DFT results

compound & space group & system & method & remark & result \\
\hline
rhombohedral Be$_{2}$HgZn$_{2}$Se$_{5}$ & R3m, No. 160 & uniaxially strained by +0.75% along [11$\bar{2}$0] & DFT-PBEsol & - & volume 21.4 Å³ per atom \\
trigonal HfVSe$_{3}$Te & P3m1, No. 156 & - & DFT-HSE06 & doubtful: it includes the strain energy of another functional's geometry & energy of formation -1.11 eV per atom \\
orthorhombic elemental bismuth & Pnma, No. 62 & under 4 GPa & DFT-r2SCAN & - & mean Fermi velocity 7.076 10⁵ m/s \\
ZrTaS2Te2 & P3m1 & - & DFT (LDA) & doubtful: it includes the strain energy of another functional's geometry & energy of formation -0.98 eV per atom \\
hexagonal MgSiB$_{4}$ & P6/mmm, No. 191 & - & WC & - & density of states within about 0.4 eV of the Fermi level 0.158 states/eV per atom \\
trigonal Cd$_{3}$Be$_{3}$S$_{2}$Se$_{4}$ & P3m1, No. 156 & - & DFT-HSE06 & - & volume 21.6 Å³ per atom \\
monoclinic AsFBr$_{2}$ & Cm, No. 8 & - & r2SCAN+D3(BJ) & doubtful & mean electron mass 1.00 electron masses \\
VSn2Se6 & C2/m & +2% uniaxial strain along [010] & rev-vdW-DF2 & - & net moment 0.08 μB per atom \\
monoclinic YBiO$_{2}$Te & P2$_{1}$/m, No. 11 & - & DFT-HSE06 & - & calculated smallest direct gap 2.551 eV; median energy of the optical transitions 4.863 eV \\
orthorhombic MgSc$_{3}$O & Cmmm, No. 65 & - & WC & doubtful: it includes the strain energy of another functional's geometry & energy of formation -1.33 eV per atom \\
trigonal BaMoV$_{2}$O$_{8}$ & P$\bar{3}$m1, No. 164 & - & MS2 & - & net moment 0.17 μB per atom \\
trigonal CaPbSeO$_{6}$ & P312, No. 149 & - & DFT-PBEsol & - & volume 13.2 Å³ per atom \\